Computed values

formula & space group & method & formation energy per atom [eV per atom] \\
\hline
Al2 Mg1 Te4 & I-4, tetragonal & DFT (r2SCAN) & -0.72 \\
Ti2V2O7 & C2/m & r2SCAN+U & -2.86 \\
CAsON2S2F5 & P21/c & DFT (r2SCAN) & -1.17 \\
Hf1 N4 Ti2 & Cmcm, orthorhombic & r2SCAN+rVV10 & -1.82 \\
La1 Li1 Ni1 & Cmcm, orthorhombic & DFT (r2SCAN) & -0.16 \\
Ni1 O5 Ti2 & Cmcm, orthorhombic & DFT (r2SCAN) & -2.76 \\
Ti2VO4 & Cc & hybrid DFT (HSE06) & -2.79 \\
Ga4 Sb2 Sn1 Te1 & I-4, tetragonal & r2SCAN+rVV10 & -0.18 \\
Y5AlSe4 & I4/m & DFT (r2SCAN) & -1.72 \\
In4 K1 & I4/mmm, tetragonal & DFT (r2SCAN) & -0.25 \\
Al4 In1 Sb5 & I-4, tetragonal & r2SCAN+rVV10 & -0.23 \\
Ag1 Al1 O4 Si1 & P63, hexagonal & PBE0 & -2.41 \\